{"compound": "MnV₃Fe₄Co₄Si₄", "space_group": "P-43m, no. 215", "method": "DFT-PBE", "formation enthalpy [eV/atom]": -0.47}
{"compound": "Sb₃GaSe₃STe₂", "space_group": "Cm, no. 8", "method": "vdW-DF-C09", "formation enthalpy [eV/atom]": -0.30}